Compound; Space group; Theory; Result
tetragonal SrMg2InGa intermetallic; I4mm, tetragonal; r2SCAN; product of resistivity and electron mean free path along the least favourable axis 17.9 ×10⁻¹⁶ Ω m²
monoclinic BaPd3Zn9 intermetallic; C2/m, monoclinic; r2SCAN; product of resistivity and electron mean free path along the least favourable axis 16.3 ×10⁻¹⁶ Ω m²
NiCu3; P2/m; r2SCAN; product of resistivity and electron mean free path along the least favourable axis 8.71 ×10⁻¹⁶ Ω m²
orthorhombic CaNi2Sn intermetallic; Pmma, orthorhombic; r2SCAN; product of resistivity and electron mean free path along the least favourable axis 15.8 ×10⁻¹⁶ Ω m²
Mg3Pd; Pmmn; r2SCAN; product of resistivity and electron mean free path along the least favourable axis 13.7 ×10⁻¹⁶ Ω m²
tetragonal Cu2YB2C; I4/mmm, tetragonal; r2SCAN; product of resistivity and electron mean free path along the least favourable axis 18.8 ×10⁻¹⁶ Ω m²
tetragonal HfIrPd2 intermetallic; P4/mmm, tetragonal; r2SCAN; product of resistivity and electron mean free path along the least favourable axis 14.6 ×10⁻¹⁶ Ω m²
Pd3Pt2Sn2; C2/m; r2SCAN; product of resistivity and electron mean free path along the least favourable axis 15.2 ×10⁻¹⁶ Ω m²
Ca2Ni4Ga3Sn; P-4m2; r2SCAN; product of resistivity and electron mean free path along the least favourable axis 25.7 ×10⁻¹⁶ Ω m²
orthorhombic lanthanum rhodium gold silicide La2Rh2AuSi3; Amm2, orthorhombic; r2SCAN; product of resistivity and electron mean free path along the least favourable axis 21.1 ×10⁻¹⁶ Ω m²
tetragonal Sr2ZnGa4Al3 intermetallic; P-4m2, tetragonal; r2SCAN; product of resistivity and electron mean free path along the least favourable axis 63.1 ×10⁻¹⁶ Ω m²
NpBe2Si2; P4/nmm; r2SCAN; "product of resistivity and electron mean free path along the least favourable axis 40.2 ×10⁻¹⁶ Ω m²; transport spin polarization P_t -17 %"
hexagonal platinum telluride PtTe2; P63mc, hexagonal; r2SCAN+rVV10; product of resistivity and electron mean free path along the least favourable axis 40.7 ×10⁻¹⁶ Ω m²
trigonal gold niobium sulfide AuNb2S4; P3m1, trigonal; r2SCAN+rVV10; product of resistivity and electron mean free path along the least favourable axis 500 ×10⁻¹⁶ Ω m²
tetragonal La3Zn2Ga intermetallic; P4/mmm, tetragonal; r2SCAN; "product of resistivity and electron mean free path along the least favourable axis 16.8 ×10⁻¹⁶ Ω m²; transport spin polarization P_t -6 %"
monoclinic Ti4Zr2C3Sb3; C2/c, monoclinic; r2SCAN; product of resistivity and electron mean free path along the least favourable axis 28.9 ×10⁻¹⁶ Ω m²
Mg8Ni2Pd; C2/m; r2SCAN; product of resistivity and electron mean free path along the least favourable axis 14.9 ×10⁻¹⁶ Ω m²
orthorhombic La5Ir2Pt intermetallic; Cmcm, orthorhombic; r2SCAN; product of resistivity and electron mean free path along the least favourable axis 66.5 ×10⁻¹⁶ Ω m²
rhombohedral yttrium platinum germanide Y2Pt3Ge; R-3m, rhombohedral; r2SCAN; product of resistivity and electron mean free path along the least favourable axis 25.7 ×10⁻¹⁶ Ω m²
orthorhombic zirconium indium carbide Zr3InC; Cmcm, orthorhombic; r2SCAN; product of resistivity and electron mean free path along the least favourable axis 37.3 ×10⁻¹⁶ Ω m²
tetragonal titanium iron germanide TiFe6Ge; P4/mmm, tetragonal; r2SCAN; "product of resistivity and electron mean free path along the least favourable axis 18.3 ×10⁻¹⁶ Ω m²; transport spin polarization P_t 64 %"
NiRhIr6; P4/mmm; r2SCAN; product of resistivity and electron mean free path along the least favourable axis 10.5 ×10⁻¹⁶ Ω m²
orthorhombic Sc4CSe2; Cmmm, orthorhombic; r2SCAN; product of resistivity and electron mean free path along the least favourable axis 36.2 ×10⁻¹⁶ Ω m²
rhombohedral strontium lanthanum phosphide SrLa2P; R3m, rhombohedral; r2SCAN+rVV10; "product of resistivity and electron mean free path along the least favourable axis 83.9 ×10⁻¹⁶ Ω m²; transport spin polarization P_t -8 %"
tetragonal Ba4AuIn2 intermetallic; I4/mmm, tetragonal; r2SCAN; "product of resistivity and electron mean free path along the least favourable axis 72.4 ×10⁻¹⁶ Ω m²; transport spin polarization P_t -1 %"
rhombohedral copper rhodium sulfide Cu3Rh3S8; R-3m, rhombohedral; r2SCAN; product of resistivity and electron mean free path along the least favourable axis 47.2 ×10⁻¹⁶ Ω m²
trigonal iron rhodium oxide FeRh2O6; P-31m, trigonal; r2SCAN+U; "product of resistivity and electron mean free path along the least favourable axis 34.2 ×10⁻¹⁶ Ω m²; transport spin polarization P_t 100 %"
trigonal La3YAl8 intermetallic; P3m1, trigonal; r2SCAN; product of resistivity and electron mean free path along the least favourable axis 19.6 ×10⁻¹⁶ Ω m²
hexagonal Nb6NiSn2 intermetallic; P-62m, hexagonal; r2SCAN; product of resistivity and electron mean free path along the least favourable axis 40.2 ×10⁻¹⁶ Ω m²
monoclinic GaSrTeO5; C2/c, monoclinic; r2SCAN; product of resistivity and electron mean free path along the least favourable axis 313 ×10⁻¹⁶ Ω m²
trigonal Sc4CNS2; P-3m1, trigonal; r2SCAN; product of resistivity and electron mean free path along the least favourable axis 166 ×10⁻¹⁶ Ω m²
monoclinic CaAgIn3 intermetallic; P21/m, monoclinic; r2SCAN; product of resistivity and electron mean free path along the least favourable axis 36.3 ×10⁻¹⁶ Ω m²